Calculated properties

Compound; System; Theory; Remark; Result
a-InGaZnO4 (low density, 5.24 g/cc); "Zn atom (bonded to 4 O; 2.37 Å from the defect) at interstitial H (charge -1; as a hydroxyl; nearest metals Zn at 2.4 Å, Zn at 2.4 Å, Ga at 2.7 Å, In at 3.0 Å and Zn at 3.4 Å)"; DFT-r2SCAN; "such values missed their lab check; a learned potential made the glass; metals trap two of the electrons, and in HSE06 such forms are almost never as stable as charge +1; includes a lasting rearrangement of the glass"; "⁶⁷Zn quadrupole coupling C_Q (eQV_zz/h) 14.1 MHz; asymmetry ηQ of the quadrupole coupling tensor 0.21"
non-crystalline In–Ga–Zn oxide with [In]:[Ga]:[Zn] = 3:1:2; Zn atom (bonded to 5 O at 1.94 to 2.29 Å), defect-free, quenched sample 7; DFT-r2SCAN; "such values missed their lab check; a learned potential made the glass"; "⁶⁷Zn quadrupole coupling C_Q (eQV_zz/h) 15.4 MHz; asymmetry ηQ of the quadrupole coupling tensor 0.71"
non-crystalline In–Ga–Zn oxide with [In]:[Ga]:[Zn] = 1:1:4; "Zn atom (bonded to 4 O; to 5 O without the defect; 3.51 Å from the defect) at an O vacancy (charge +2; the missing O was bonded to 1 In, 1 Ga and 1 Zn; nearest metals In at 2.3 Å, Zn at 2.5 Å, Ga at 2.7 Å, In at 3.4 Å and In at 3.5 Å)"; DFT-r2SCAN; "such values missed their lab check; a learned potential made the glass"; "⁶⁷Zn quadrupole coupling C_Q (eQV_zz/h) 9.6 MHz; asymmetry ηQ of the quadrupole coupling tensor 0.24"
non-crystalline In–Ga–Zn oxide with [In]:[Ga]:[Zn] = 1:1:2; "Zn atom (neighbours O at 1.93, 1.94, 1.94 and 2.33 Å; nearest metal Ga at 2.82 Å; 2.37 Å from the defect) at an O vacancy (charge +2; the missing O was bonded to 2 Ga and 1 Zn; nearest metals Ga at 2.1 Å, Zn at 2.4 Å, Zn at 3.1 Å, Ga at 3.2 Å and Zn at 3.5 Å)"; LAK on r2SCAN geometries; "such values missed their lab check; a learned potential made the glass"; "⁶⁷Zn quadrupole coupling C_Q (eQV_zz/h) 39.2 MHz; asymmetry ηQ of the quadrupole coupling tensor 0.21"
non-crystalline In-Zn oxide of metal composition In:Zn = 1:3; "Zn atom (with a share of the trapped electrons; neighbours O at 1.95, 1.97 and 2.10 Å; nearest metal Zn at 2.37 Å; 2.16 Å from the defect) at interstitial H (charge -1; as a hydroxyl; nearest metals Zn at 2.0 Å, Zn at 2.2 Å, Zn at 2.6 Å, In at 2.6 Å and Zn at 2.7 Å)"; LAK on r2SCAN geometries; "such values missed their lab check; a learned potential made the glass; it may ionize in a larger cell; metals trap two of the electrons, and in HSE06 such forms are almost never as stable as charge +1; the sign means little, as η is near 1"; "⁶⁷Zn quadrupole coupling C_Q (eQV_zz/h) 14.7 MHz; asymmetry ηQ of the quadrupole coupling tensor 1"
non-crystalline In–Ga–Zn oxide with [In]:[Ga]:[Zn] = 5:1:6; "Zn atom (bonded to 5 O; to 4 O without the defect; 2.36 Å from the defect) at interstitial H (charge -1; as a hydroxyl; nearest metals Zn at 2.3 Å, Zn at 2.4 Å, Zn at 2.8 Å, Zn at 2.8 Å and In at 2.8 Å)"; DFT-r2SCAN; "such values missed their lab check; a learned potential made the glass; it may ionize in a larger cell; metals trap two of the electrons, and in HSE06 such forms are almost never as stable as charge +1; includes a lasting rearrangement of the glass"; "⁶⁷Zn quadrupole coupling C_Q (eQV_zz/h) -10.0 MHz; asymmetry ηQ of the quadrupole coupling tensor 0.82"
non-crystalline In–Ga–Zn oxide with [In]:[Ga]:[Zn] = 1:3:2; Zn atom (bonded to 4 O at 1.92 to 2.07 Å), defect-free, quenched sample 7; r2SCAN with semicore states; "such values missed their lab check; a learned potential made the glass"; ⁶⁷Zn quadrupole coupling C_Q (eQV_zz/h) 23.2 MHz
non-crystalline In–Ga–Zn oxide with [In]:[Ga]:[Zn] = 2:1:1; "Zn atom (bonded to 5 O; 2.65 Å from the defect) at an O vacancy (charge +2; the missing O was bonded to 2 In and 1 Ga; nearest metals In at 2.2 Å, Ga at 2.7 Å, Zn at 2.7 Å, In at 2.7 Å and Zn at 3.0 Å)"; LAK on r2SCAN geometries; "such values missed their lab check; a learned potential made the glass"; ⁶⁷Zn quadrupole coupling C_Q (eQV_zz/h) 7.3 MHz